r²SCAN run on Au4 Cu5 Rh1 in P4/mmm finished: C11 = 205 GPa, C12 = 145 GPa, C13 = 158 GPa, C33 = 174 GPa, C44 = 73.5 GPa, C66 = 50.0 GPa
r²SCAN run on As1 Co1 Ni1 in P4/nmm finished: intraband plasma frequency = 2.43 eV, Fermi velocity vF (rms) = 3.27 ×10⁵ m/s, product of resistivity and mean free path = 28.1 ×10⁻¹⁶ Ω m², lowest Drude plasma frequency = 2.35 eV, ωp,max = 2.47 eV, product of bulk resistivity and mean free path (ρ0λ) along the optimal axis = 27.5 ×10⁻¹⁶ Ω m²
r²SCAN run on Al8 B1 C5 in R-3m finished: B-site Vzz = -0.96 ×10²¹ V/m², (Vxx − Vyy)/Vzz at the B site = 0.00, absolute value of eQV_zz/h at the boron nucleus = 0.945 MHz, highest B NQR frequency = 0.473 MHz
r2SCAN+rVV10 run on C6H7BrClN in P-1 finished: C 2p electron count per atom (filled states) = 2.8, carbon 2p band centre (filled states only, valence band top at zero) = -4.79 eV, H 1s electron count per atom (filled states) = 0.6, hydrogen 1s band centre (filled states only, valence band top at zero) = -6.44 eV, N 2p electron count per atom (filled states) = 3.9, nitrogen 2p band centre (filled states only, valence band top at zero) = -8.04 eV
r²SCAN run on Zr6CuBi2 in P-62m finished: N(EF) with SOC = 0.76 per eV per atom
HSE run on Ag5 Cl6 Li1 in C2/m finished: calculated direct gap Eg^dir = 2.76 eV, calculated energy gap including spin-orbit interaction = 2.67 eV
r²SCAN run on Ag2 Cr2 Mn1 S6 in C2/m finished: average volume per atom = 20.5 Å³/atom
r²SCAN run on Ni5 Rh2 Ta1 in Pbam finished: average volume per atom = 12.3 Å³/atom
r²SCAN run on C4 Ca1 Cr4 in I4/m finished: wavelength at the reflectance minimum = 400 nm, reflectance at the dip = 37 %
r²SCAN run on Pd5Ag4Au in P4/mmm finished: PDOS(EF) of palladium 4d orbitals per eV per atom of Pd = 0.47, PDOS(EF) of silver 4d orbitals per eV per atom of Ag = 0.057, PDOS(EF) of gold 5d orbitals per eV per atom of Au = 0.12
r²SCAN run on La1 Ni5 Si2 in Immm finished: lightness (L*) = 79, CIELAB a* = 3, b* = 7, chroma C* = 8
GW (G₀W₀@r2SCAN) run on Bi2 Ca3 Te6 in R-3m finished: calculated direct gap Eg^dir = 1.47 eV, renormalisation factor Z at the valence-band maximum = 0.76, Z factor at the conduction band edge = 0.78, calculated energy gap including spin-orbit interaction = 0.46 eV, calculated lowest direct bandgap including spin-orbit interaction = 0.46 eV
HSE run on Br8 Hg2 Rb1 V1 in P-1 finished: calculated direct gap Eg^dir = 2.51 eV, calculated energy gap including spin-orbit interaction = 2.49 eV
r²SCAN run on Al5 W2 in P4/mbm finished: N(EF) with SOC = 0.38 per eV per atom, cohesion energy calculated with SO coupling = 4.82 eV atom⁻¹
r²SCAN run on La2YPd2AgIn3 in Amm2 finished: unscreened free-carrier plasma energy ħω_p = 3.25 eV, smallest principal Drude plasma energy ħω_p = 2.24 eV, lowest plasmon energy = 11.70 eV, −ε1/ε2 at 633 nm = 0.02, solar-weighted absorptance of an optically thick sample = 43 %, visible light transmission (VLT) through a 10 nm film = 24 %
r²SCAN run on In4 Mg1 Pd2 Sr1 in Amm2 finished: ε′(633 nm) = -7.9, ε2 at 633 nm = 19